First-principles data

| crystal | symmetry | system | functional | remark | result |
|---|---|---|---|---|---|
| junction formed by CsCl-type RhAl(110) on bcc W(110) | - | written bottom/top, 11:6 surface unit cells matched, mismatch strain up to 0.9%, each crystal twisted by 9° from the previous one (close-packed rows) | GGA-PBEsol | the same calculation in r2SCAN missed its lab check; an idealized interface | work of adhesion of RhAl on W 4.05 J/m^2 |
| (0001)-cut slab of B4 (wurtzite, P63mc) GaN with 4 cationic layers and vacuum on both sides | - | 3 H⁺ on the negative surface balanced by as many OH⁻ on the positive surface, adsorbed in a 35 Å² (2×2) cell | one-shot HSE06 on r2SCAN+rVV10 orbitals and geometries | not checked against measurements; rough, as the bare film leaves this phase | H₂O adsorption energy per pair of charges placed on the faces, relative to the clean slab (negative if exothermic) -2.886 eV |
| loss of one I atom from adsorbed Al(CH₃)I to the surface, forming Al(CH₃)* and I*, on Al-terminated Al₃Ti(110) | - | - | optB88-vdW//rev-vdW-DF2 | the same calculation in rev-vdW-DF2 missed its lab check; the top lies below the separated reactants or products | forward activation barrier from the adsorbed reactant 0.05 eV |
| gaseous Ru(CO)(PH3) | - | name: carbonyl(phosphine)ruthenium | ωB97M-V without VV10//ωB97X-D3(BJ) | not checked against measurements; a ground state's spin is unsure | orientationally averaged static electronic polarizability 13.6 Å³ |
| adlayer of atomic Si on Si/Ti-terminated C54-TiSi2(131) (axes a < b < c) | - | periodic surface cell of 1.11 square nanometres | rev-vdW-DF2 | not checked against measurements | adsorbate formation energy averaged over the layer, 17.2 nm⁻², with chemical potentials set by SiH₄(g) and H₂(g) -0.20 eV |
| HF-assisted hydrolysis of the B–F bond of [B(OH)₂F-F]⁻ in aqueous solution | - | 3 additional explicit water molecules, 1 M etchant, dissociative pathway | LC-ωPBE-D3(BJ)/SMD//B3LYP-D4 | this method missed its lab check | free energy of the pre-reaction complex with respect to the isolated reactants at 25 °C 19.5 kJ/mol; Gibbs energy of the first transition state relative to the separated reactants (B-F breaks and H transfer, 25 °C) 70.0 kJ/mol; free energy of the bond-cleaved intermediate (no replacement group bound) with respect to the isolated reactants at 25 °C 43.6 kJ/mol; Gibbs free energy ΔG at 25 °C of the second transition state, in which the B–O bond forms and hydrogen is transferred, referenced to infinitely separated reactants 57.5 kJ/mol; G_rel of the product complex (25 °C, reference: infinitely separated reactants) 38.2 kJ/mol |
| otherwise bare Si(001)-2×1 with one Sn atom in the nearest like top site that isn't bonded to the site | - | reaction H* + H* → H2(g) (recombinative desorption) at neighbouring atoms of two dimers in one row (Si-H and Si-H), 2.36 nm² simulation cell | rev-vdW-DF2//r2SCAN+rVV10 | not checked against measurements; a bare dimer is flat rather than buckled in some state; includes a rearrangement after desorption | product desorption energy -0.50 eV |
| HfSiO₄ (hafnium(IV) silicate) | I4₁/amd | silicon-on-hafnium antisite defect, charge +2, spin 1, about C1 symmetry, nucleus: Si with 4 O at 1.60 to 1.72 Å, 1.72 Å from the atom with the most spin | DD-PBE0 on HSE06 geometries | a lower, rearranged state exists; the isotropic part lacks core polarization | isotropic HFCC of ²⁹Si 14.8 MHz; silicon-29 dipolar hyperfine coupling constant (A∥ − A_iso)/2 -0.48 MHz |
| Ti at the coincidence interface of Cu(111) with C-terminated 3C-SiC(-1-1-1) | - | substituting on the most compressed Cu site, one solute atom per 0.72 nm², matched at 13:9 surface cells, rotated by 13.9°, SiC strained by -1.4% and -1.4% | r2SCAN meta-GGA | not checked against measurements; an idealized interface, with no sites tried inside the SiC | segregation energy relative to a substitutional site in bulk Cu (negative = favorable segregation) -0.49 eV |
| WSi₂ (tungsten silicide) | I4/mmm | C11b structure, uniaxial tension along [100], all other stress components relaxed | r2SCAN meta-GGA | past the first instability in r2SCAN | transverse strain ε⊥ orthogonal to [010] and the load under an applied tensile strain of 15% -1.5 %; transverse strain ε⊥ orthogonal to [010] and the load under an applied tensile strain of 15.7% -1.6 %; transverse strain ε⊥ orthogonal to [010] and the load under an applied tensile strain of 16.2% -1.6 %; transverse strain ε⊥ orthogonal to [010] and the load under an applied tensile strain of 16.9% -1.6 %; transverse strain ε⊥ orthogonal to [010] and the load under an applied tensile strain of 17.5% -1.6 % |
| free-standing 2H-WS₂ monolayer with Zn at the W site | - | - | HSE06 hybrid DFT | not checked against measurements | formation energy of the neutral defect relative to bulk hcp Zn and bulk bcc W 5.48 eV |
| WO₂Cl₂* + Si* -> WO₂Cl* + SiCl* on W (110) | - | - | RPBE//rev-vdW-DF2 | a pose with a barely broken bond is lower | Ea relative to separately adsorbed reactants 0.24 eV |